First-principles data

r²SCAN+rVV10 run on TiF4 in P2_1/m, no. 11, no spin finished: G-modulus = 16.6 GPa, E-modulus = 41.9 GPa